According to r²SCAN on HSE06 geometries, Y on Al's site next to a vacancy of N in wurtzite AlN (P63mc) (charge -2, spin 1/2, about Cs symmetry) has an integrated spin density summed over all Al sites of 0.49 electrons, an integrated spin density summed over all N sites of 0.25 electrons and an integrated spin density summed over all Y sites of 0.26 electrons.

According to HSE06, the complex formed by a substitutional gallium impurity at the aluminum site and a substitutional silicon impurity at the aluminum site in theta-Al2O3 (0 charge state, spin-1/2, at Al sites with 4 and 4 O neighbors at average distances of 1.77 and 1.77 Å respectively, near-C1 symmetry) (remark: this charge is never the stable one) has an integrated spin density summed over all Al sites of 0.05 electrons, an integrated spin density summed over all Ga sites of 0.24 electrons, an integrated spin density summed over all O sites of 0.45 electrons and an integrated spin density summed over all Si sites of 0.26 electrons.